* gas-phase dissociative ionization e⁻ + AsCl2(OiPr) → AsCl(OiPr) + Cl⁺ + 2 e⁻: B2GP-PLYP-D3(BJ)//ωB97X-D3(BJ) (remark: not checked against measurements) minimum energy thermochemically required for the reaction at 0 K 16.24 eV
* the gas-phase ion-pair formation e⁻ + Ni(OH)(dmap) → Ni(OH)⁻ + dmap⁺ (rearranged) + e⁻, dmap: 1-dimethylamino-2-propoxo: B2GP-PLYP-D3(BJ)//ωB97X-D3(BJ) (remark: not checked against measurements; a ground state's spin is unsure) minimum energy thermochemically required for the reaction at 0 K 8.04 eV
* gas-phase ion-pair formation e⁻ + MoCpCl2 → MoCl2⁻ + Cp⁺ + e⁻: CCSD(T)//ωB97X-D3(BJ) (remark: not checked against measurements) minimum energy thermochemically required for the reaction at 0 K 9.90 eV
* the gas-phase ion-pair formation e⁻ + As(NEtMe)2(OH) → As(NEtMe)(OH)⁻ + NEtMe⁺ (rearranged) + e⁻: B2GP-PLYP-D3(BJ)//ωB97X-D3(BJ) (remark: not checked against measurements) minimum energy thermochemically required for the reaction at 0 K 6.92 eV
* gas-phase dissociative ionization e⁻ + SiH(NMe2)3 → SiH(NMe2)2 + NMe2⁺ (rearranged) + 2 e⁻: B2GP-PLYP-D3(BJ)//ωB97X-D3(BJ) (remark: not checked against measurements) minimum energy thermochemically required for the reaction at 0 K 9.85 eV
* gas-phase dissociative ionization of Fe(CO)3(thf) forming THF⁺ and neutral Fe(CO)3 plus 2 e⁻, thf: tetrahydrofuran: PBE0-D3(BJ)//ωB97X-D3(BJ) (remark: not checked against measurements) minimum energy thermochemically required for the reaction at 0 K 10.06 eV
* gas-phase dissociative ionization e⁻ + ZrCp(NMe2) → Zr(NMe2) + Cp⁺ + 2 e⁻: CCSD(T)//ωB97X-D3(BJ) (remark: not checked against measurements; a ground state's spin is unsure) minimum energy thermochemically required for the reaction at 0 K 12.80 eV
* gas-phase dissociative ionization e⁻ + CrO2(OH)(OiPr) → CrO2(OH) + OiPr⁺ (rearranged) + 2 e⁻: PBE0-D3(BJ)//ωB97X-D3(BJ) (remark: not checked against measurements; the double hybrid and the other functionals disagree) minimum energy thermochemically required for the reaction at 0 K 8.62 eV
* the gas-phase dissociative electron attachment e⁻ + Rh(allyl)(CO)2 → Rh(allyl)(CO)⁻ + CO: CCSD(T)//ωB97X-D3(BJ) (remark: not checked against measurements) minimum energy thermochemically required for the reaction at 0 K 0.96 eV
* the gas-phase dissociative ionization e⁻ + SnCl3(hfac) → SnCl3 + hfac⁺ (rearranged) + 2 e⁻, hfac: hexafluoroacetylacetonato: B2GP-PLYP-D3(BJ)//ωB97X-D3(BJ) (remark: not checked against measurements) minimum energy thermochemically required for the reaction at 0 K 13.18 eV
* gas-phase dissociative ionization e⁻ + V(NtBu)F3 → V(NtBu)F2 + F⁺ + 2 e⁻: ωB97M-V//ωB97X-D3(BJ) (remark: not checked against measurements; the double hybrid and the other functionals disagree) minimum energy thermochemically required for the reaction at 0 K 22.32 eV
* the gas-phase dissociative ionization e⁻ + YEt2(OH) → YEt(OH)⁺ (rearranged) + C2H5 + 2 e⁻: ωB97M-V//ωB97X-D3(BJ) (remark: not checked against measurements) minimum energy thermochemically required for the reaction at 0 K 8.02 eV
* gas-phase dissociative electron attachment e⁻ + YCl3(NMe3) → YCl2(NMe3)⁻ + Cl: ωB97M-V//ωB97X-D3(BJ) (remark: not checked against measurements) minimum energy thermochemically required for the reaction at 0 K 5.22 eV
* gas-phase dissociative electron attachment e⁻ + Pt(OH)(hfac) → Pt(hfac)⁻ + OH, hfac: hexafluoroacetylacetonato: PBE0-D3(BJ)//ωB97X-D3(BJ) (remark: not checked against measurements; a ground state's spin is unsure) minimum energy thermochemically required for the reaction at 0 K 1.42 eV
* gas-phase dissociative electron attachment e⁻ + GeH3(hmds) → GeH2(hmds)⁻ + H, hmds: bis(trimethylsilyl)amido: r2SCAN-D4//ωB97X-D3(BJ) (remark: not checked against measurements) minimum energy thermochemically required for the reaction at 0 K 1.45 eV
* gas-phase DEA pathway of Mn(CF3)(CO)5 with Mn(CF3)(CO)4⁻ as the ionic fragment and CO as the neutral fragment: ωB97M-V//ωB97X-D3(BJ) (remark: not checked against measurements) minimum energy thermochemically required for the reaction at 0 K -0.90 eV
* gas-phase ion-pair formation e⁻ + InCl2(NEtMe) → InCl2⁻ + NEtMe⁺ (rearranged) + e⁻: CCSD(T)//ωB97X-D3(BJ) (remark: not checked against measurements) minimum energy thermochemically required for the reaction at 0 K 4.35 eV
* the gas-phase ion-pair formation e⁻ + TaCl5(AsH3) → TaCl4(AsH3)⁺ + Cl⁻ + e⁻: CCSD(T)//ωB97X-D3(BJ) (remark: not checked against measurements) minimum energy thermochemically required for the reaction at 0 K 6.95 eV
* gas-phase dissociative electron attachment e⁻ + Y(OH)(OiPr)2 → Y(OH)(OiPr)⁻ + OiPr: B2GP-PLYP-D3(BJ)//ωB97X-D3(BJ) (remark: not checked against measurements) minimum energy thermochemically required for the reaction at 0 K 4.10 eV
* gas-phase dissociative electron attachment e⁻ + Ti(NMe2)3(O2CH) → Ti(NMe2)2(O2CH)⁻ + NMe2: ωB97M-V//ωB97X-D3(BJ) (remark: not checked against measurements; a ground state's spin is unsure) minimum energy thermochemically required for the reaction at 0 K 2.56 eV
* gas-phase dissociative ionization e⁻ + Ti(NMe2)3(SMe) → Ti(NMe2)3 + SMe⁺ (rearranged) + 2 e⁻: PBE0-D3(BJ)//ωB97X-D3(BJ) (remark: not checked against measurements) minimum energy thermochemically required for the reaction at 0 K 11.32 eV
* gas-phase dissociative ionization e⁻ + TeCl(NEt2) → Te(NEt2)⁺ + Cl + 2 e⁻: r2SCAN-D4//ωB97X-D3(BJ) (remark: not checked against measurements; a ground state's spin is unsure) minimum energy thermochemically required for the reaction at 0 K 9.94 eV
* gas-phase dissociative ionization e⁻ + TeCl(OSiMe3) → Te(OSiMe3)⁺ + Cl + 2 e⁻: PBE0-D3(BJ)//ωB97X-D3(BJ) (remark: not checked against measurements) minimum energy thermochemically required for the reaction at 0 K 10.56 eV
* electron-impact ion-pair formation from gas-phase NbCl5(OH2) producing NbCl5⁻ and H2O⁺: CCSD(T)//ωB97X-D3(BJ) (remark: not checked against measurements) minimum energy thermochemically required for the reaction at 0 K 9.96 eV
* the gas-phase dissociative ionization e⁻ + TaCl4(NiPr2) → TaCl3(NiPr2)⁺ + Cl + 2 e⁻: r2SCAN-D4//ωB97X-D3(BJ) (remark: not checked against measurements) minimum energy thermochemically required for the reaction at 0 K 9.85 eV
* ion-pair channel of gas-phase LaCl3(thf) under electron impact, e⁻ + LaCl3(thf) → LaCl3⁻ + C4H8O•⁺ + e⁻, thf: tetrahydrofuran: B2GP-PLYP-D3(BJ)//ωB97X-D3(BJ) (remark: not checked against measurements) minimum energy thermochemically required for the reaction at 0 K 9.35 eV
* gas-phase dissociative ionization e⁻ + GeF(hmds) → Ge(hmds)⁺ + F + 2 e⁻, hmds: bis(trimethylsilyl)amido: B2GP-PLYP-D3(BJ)//ωB97X-D3(BJ) (remark: not checked against measurements) minimum energy thermochemically required for the reaction at 0 K 11.17 eV
* gas-phase dissociative electron attachment e⁻ + Ti(CH2tBu)Cl3 → TiCl3 + CH2tBu⁻: ωB97M-V//ωB97X-D3(BJ) (remark: not checked against measurements) minimum energy thermochemically required for the reaction at 0 K 1.91 eV
* gas-phase dissociative ionization e⁻ + Ta(NtBu)(OH) → Ta(NtBu) + OH⁺ + 2 e⁻: CCSD(T)//ωB97X-D3(BJ) (remark: not checked against measurements) minimum energy thermochemically required for the reaction at 0 K 18.04 eV
* the gas-phase dissociative ionization e⁻ + MnCp(CO)(CNMe) → Mn(CO)(CNMe) + Cp⁺ + 2 e⁻, CNMe: methyl isocyanide: r2SCAN-D4//ωB97X-D3(BJ) (remark: not checked against measurements; a ground state's spin is unsure) minimum energy thermochemically required for the reaction at 0 K 11.66 eV
* gas-phase dissociative ionization e⁻ + P(NH2)(OtBu)2 → P(OtBu)2⁺ + NH2 + 2 e⁻: r2SCAN-D4//ωB97X-D3(BJ) (remark: not checked against measurements) minimum energy thermochemically required for the reaction at 0 K 9.21 eV
* the gas-phase dissociative ionization e⁻ + MoF5(hmds) → MoF5⁺ + hmds + 2 e⁻, hmds: bis(trimethylsilyl)amido: PBE0-D3(BJ)//ωB97X-D3(BJ) (remark: not checked against measurements) minimum energy thermochemically required for the reaction at 0 K 12.43 eV